1. MgCd2InPd6Si2 [R3m]: DFT-r2SCAN (remark: doubtful: the cell and its end members may not have kept one structure) enthalpy of mixing ΔH_mix from the R3m end members MgCdPd3Si and CdInPd3Si 0.314 meV/atom